DFT results

Crystal & Symmetry & Case & Method & Remark & Result \\
\hline
tetragonal TiBaO3 & - & Cr-for-Ti substitution (Cr_Ti) & DD-RSH-CAM & the perfect host is probably unstable at 0 K; less sure for a partly filled d or f shell; a charge may not be stable; this method missed its lab check & ε(+2/+1) − Ev 0.81 eV; Ec − ε(+2/+1) 3.55 eV; ε(+1/0) − Ev 0.95 eV; Ec − ε(+1/0) 3.40 eV; ε(0/-1) − Ev 0.97 eV; Ec − ε(0/-1) 3.39 eV \\
hydroxylated (-111) surface of monoclinic ZrO2 with 4.5 bridging OH groups per nm² & - & Si atom (in SiH2; bonded to 2 H, and to 2 O and Zr of the surface) of reacted SiH2I2 (split into SiH2 (on O and Zr), I (on Zr) and I (with no bond to the surface)), coverage 0.75 × 10¹⁴ cm⁻² & PBEsol ΔSCF on r²SCAN+rVV10 geometries & its lab check passed, but had no case like this; other products may be lower & Si 2p3/2 core-level binding energy (CLBE, from the surface's pre-adsorption vacuum level, aligned to one measured peak) 106.36 eV \\
conversion of adsorbed TiI2 and adsorbed hydrogen into adsorbed TiI and adsorbed HI on N/Ti-terminated TiN(100) & - & - & RPBE//rev-vdW-DF2 & this method puts whole depositions too far uphill & reaction energy with each species adsorbed separately 2.28 eV \\
monoclinic HfO2 & P21/c & C on O's site, on the O site with 4 Hf neighbours at a mean 2.20 Å, net spin 1 μB at charge +1 and 0 μB at charge 0, in a metastable form at charge +1 & HSE06 + one-dimensional multiphonon theory & one charge is never the lowest (negative U); other routes probably dominate; depends on where the coupling is taken; such values missed their lab check badly, and real capture can be far faster & electron-capture cross section of the +1 charge state at 300 K, direct multiphonon process 6.3e-20 cm²; electron-capture cross section of the +1 charge state at 150 K, direct multiphonon process 8.1e-21 cm²; electron-capture cross section of the +1 charge state at 450 K, direct multiphonon process 5.6e-19 cm²; direct multiphonon electron capture coefficient at 300 K for the defect in charge state +1 5.9e-13 cm³/s; Eσ for electron capture near 300 K, initial charge state q = +1 0.12 eV \\
gas-phase dissociation SiH3(OSiMe3)⁺ → SiH2(OSiMe3)⁺ + H & - & - & ωB97M-V//ωB97X-D3(BJ) & not checked against measurements & dissociation energy D_0 1.18 eV \\
diamond cubic Si & Fd-3m & interstitial C next to interstitial C, charge -1, spin 1/2, about Cs symmetry, nucleus: C with 3 Si at 1.77 to 1.81 Å, part of the defect, 2.66 Å from the atom with the most spin & PBEsol on HSE06 geometries & - & isotropic ¹³C hyperfine coupling constant -0.69 MHz; axial component b of the carbon-13 hyperfine tensor (A∥ = a + 2b) -0.85 MHz; net spin within the atom's Voronoi cell 0.015 electrons \\
reactant complex of the gas-phase abstraction Ir(MeCp)(cod) + H → Ir(cyclo[C(CH2)CHCHCHCH])(cod) + H2 & - & doublet; cod: 1,5-cyclooctadiene & ωB97M-V//ωB97X-D3(BJ) & not checked against measurements & relative enthalpy ΔH at 298 K (isolated reactants taken as zero) 0.9 kJ mol⁻¹ \\
cyclo[CH(SiCl3)CHCHCHCH] adsorbed on Co/Si-terminated CoSi(100) & - & - & optB88-vdW//rev-vdW-DF2 & the same calculation in rev-vdW-DF2 missed its lab check on binding energies & Gibbs free energy change on adsorption (harmonic) at 200 °C and 10 Pa -0.14 eV; Gibbs free energy change on adsorption (harmonic) at 300 °C and 10 Pa 0.16 eV; Gibbs free energy change on adsorption (harmonic) at 400 °C and 10 Pa 0.45 eV \\
indium gallium oxide (amorphous, 2 In per 1 Ga) & - & Ga atom (bonded to 4 O; 3.44 Å from the defect) at an O vacancy (charge +2; the missing O was bonded to 3 In and 1 Ga; nearest metals In at 2.1 Å, Ga at 2.1 Å, In at 2.4 Å, In at 2.7 Å and Ga at 3.1 Å) & r2SCAN & not checked against measurements; a learned potential made the glass; without the cell's charged background, about 0.2 eV higher per unit of positive charge; with the core hole its sign may differ & initial-state Ga 1s core-level shift (CLS) from the mean Ga binding energy in the defect-free film 0.32 eV; Ga 1s binding energy shift in the initial-state approximation, relative to the same atom without the defect 0.18 eV \\
clean Rh(111) surface & - & adsorbed product of the step TiCl4 → TiCl3* + Cl*, coverage 1.01 × 10¹⁴ cm⁻² & r²SCAN on r²SCAN+rVV10 geometries & the product may have lower forms & work function after adsorption 5.41 eV \\
bare W(110) surface & - & ordered monolayer of the phosphonic acid C12H11O3P (R-PO(OH)2 → RPO3H* + ½ H2, R = biphenyl-4-yl) & r²SCAN+rVV10 on rev-vdW-DF2 geometries & not checked against measurements; a small difference, which magnifies errors & grafting energy per additional molecule between grafting densities of 3.54 and 4.04 nm⁻² (negative = favourable) -3.9 eV; grafting energy per additional molecule between grafting densities of 4.04 and 4.72 nm⁻² (negative = favourable) -5.4 eV \\
an adlayer of dmap on Al/Ni-terminated NiAl(110) & - & 1.64 nm² cell, dmap: 1-dimethylamino-2-propoxide & optB88-vdW//rev-vdW-DF2 & not checked against measurements; the surface itself rearranges; at best metastable in rev-vdW-DF2; a forced packing, past saturation & adlayer energy of formation normalised per adsorbate, 4.9 adsorbates per nm², reference gases CH4, H2O, NH3 and H2 3.95 eV \\
TaSi2 & P6_222 & Au interstitial migration & optB86b-vdW on r²SCAN geometries & not checked against measurements & Em along [100] 1.10 eV; barrier to long-range 3D migration 1.10 eV; highest saddle-point energy along the Au diffusion path relative to bulk Au 5.62 eV \\
reaction H2* + Cl* → HCl* + H* on Mo/Si-terminated tetragonal MoSi2(110) & - & - & rev-vdW-DF2 & this method missed its lab check & activation energy relative to the separately adsorbed reactants 1.33 eV \\
(2×1)-O/Mo(110) with 1/2 ML of O at 3-fold sites & - & reaction Hf(NMe2)4 → C8H23HfN4* + H* (by C-H scission, with the H going to the surface's O; Hf(NMe2)4 = tetrakis(dimethylamido)hafnium), lateral cell area 1.12 nm², under 10 Pa of gas & transition-state theory on optB88-vdW//r²SCAN+rVV10 & r2SCAN+rVV10 missed its lab check on sticking probabilities; crowded by its periodic images; other bonds change too; the adsorbed molecule has a nearly broken bond; the product can fall back, so it assumes a further step that takes 1 s; with estimated vibrations & common logarithm of the net per-site reaction rate in s⁻¹ at 150 °C, competition from other reactions ignored -11.3; common logarithm of the net per-site reaction rate in s⁻¹ at 250 °C, competition from other reactions ignored -9.2; common logarithm of the net per-site reaction rate in s⁻¹ at 350 °C, competition from other reactions ignored -7.8; common logarithm of the net per-site reaction rate in s⁻¹ at 450 °C, competition from other reactions ignored -7.0 \\
vapor-phase ligand metathesis of WOF4 with AlCl3 giving WOClF3 and AlCl2F & - & - & collision-limit rate theory on ωB97M-V//ωB97X-D3(BJ) & not checked against measurements; no saddle was found, and the real rate may be far lower & upper bound on log10(reaction probability per collision) at 100 °C (high-pressure limit) -0.1; upper bound on log10(reaction probability per collision) at 200 °C (high-pressure limit) -0.1; upper bound on log10(reaction probability per collision) at 300 °C (high-pressure limit) -0.1; upper bound on log10(reaction probability per collision) at 400 °C (high-pressure limit) -0.1 \\
β-Si3N4 & P6_3/m & Fe-for-Si substitution (Fe_Si), overall spin moment 5 μB when the defect charge is -1, 4 μB when it is -2 & HSE06 & such energies were too low in their lab check & vertical PL energy, conduction band electron captured by the defect at q = -1 1.48 eV; vertical optical ionization energy, electron to the conduction band, initial charge state -2 2.69 eV; vertical PL energy, valence band hole captured by the defect at q = -2 3.08 eV; vertical photoionisation energy for hole release from charge state -1 4.28 eV \\
H_O (one H on an O site) in amorphous In-Ga-Zn oxide with In:Ga:Zn = 4:1:1 & - & in charge state +1, with hydrogen bound to three indium atoms (2.06, 2.12, 2.19 Å) and 2.71 Å from the nearest oxygen & r2SCAN & a learned potential made the glass; this method's wavenumbers just missed their lab check & highest harmonic vibrational frequency of H 1061 cm-1; Bader atomic charge of H -0.51 e \\
4H-type PbZrO3 & - & stress σ = 0 & PBEsol & not checked against measurements; the 4H hexagonal cell's phonons weren't tested & total energy with respect to the perovskite phase 381.7 meV per formula unit \\
the gas-phase dissociation YH(vinyl)2 → YH(vinyl) + C2H3 & - & - & B2GP-PLYP-D3(BJ)//ωB97X-D3(BJ) & not checked against measurements & bond dissociation energy D_0 3.56 eV \\
Ru(10-15) with adsorbed CH2CHCHCH2 & - & - & RPBE//rev-vdW-DF2 & the same calculation in rev-vdW-DF2 missed its lab check on binding energies & Gibbs free energy change on adsorption (harmonic) at 200 °C and 10 Pa -0.70 eV; Gibbs free energy change on adsorption (harmonic) at 300 °C and 10 Pa -0.43 eV; Gibbs free energy change on adsorption (harmonic) at 400 °C and 10 Pa -0.16 eV \\
boron-doped wurtzite AlN (8.33% of cation sites) & - & (0001) thin film, 0% epitaxial strain, one Al44B4N48 SQS supercell, lowest unconstrained path found for ferroelectric switching of 48 f.u. & r²SCAN+rVV10 & - & VTS per cation 20.25 Å³; c/a ratio in the transition-state geometry 1.630; computed bandgap energy (at the transition state) 4.52 eV \\
the gas-phase ion-pair formation e⁻ + Al(SH) → Al⁺ + SH⁻ + e⁻ & - & - & CCSD(T)//ωB97X-D3(BJ) & not checked against measurements & thermodynamic threshold (T = 0 K) 7.61 eV \\
(Al, Ta) co-doped monoclinic ZrO2 (P21/c) with 6.25% Al and 6.25% Ta on the cation sites & - & zero pressure, one Zr28Al2Ta2O64 SQS & r²SCAN+rVV10 & - & Born effective charge Z* of Al (average) 3.52 e; Born effective charge Z* of Zr (average) 5.28 e; Born effective charge Z* of Ta (average) 6.33 e; Born effective charge Z* of O (average) -2.62 e \\